compound; system; method; remark; Φ_coated − Φ_uncoated [eV]
clean Al(111); ordered monolayer of the alkyne C6H10 (R-C≡CH → RCC* + ½ H2, R = butyl), 3.63 molecules/nm², 1 per cell; optB88-vdW on rev-vdW-DF2 geometries; "this kind of calculation missed its lab check; such changes were mostly too negative; noisy by about 0.05 eV; a thicker slab binds a little more weakly"; -1.07